Calculated properties

Cd5SSe4 (I-4m2) by PBEsol → Debye temperature derived from elastic moduli 188.4 K
BaMnS₂O₈ (P321), neutral Mn on the S site, 36-atom cell by PBEsol (remark: doubtful) → calculated largest eigenvalue gap in the neighborhood of the Fermi level 0.822 eV
AgAlS2 (Pna21), (010) surface, 11.8 Å film by HSE06 → surface energy 0.47 J/m^2
BeCN₂ (I4̄2d), B incorporated on the Be sublattice, 1 in 12 by SevenNet-0 (machine-learned potential) → ΔE_sub 0.66 eV
TiS₂I₂, Cl incorporated on the S sublattice (site 1 of 2) in a sheet, 1 in 12 by r2SCAN (remark: doubtful) → EA 5.22 eV
Fe₄B₃ (C2/c) by SevenNet-l3i5 (machine-learned potential) → formation energy -0.37 eV/atom
L12 TiPd3 (Pm-3m) by WC → density of electronic states g(E) within roughly 0.4 eV on either side of the Fermi level 0.888 states/eV per atom
Pt2Sn3 (P63/mmc), Ag substituting for Pt, 25% Ag by HSEsol → density of electronic states g(E) within roughly 0.4 eV on either side of the Fermi level 0.280 states/eV per atom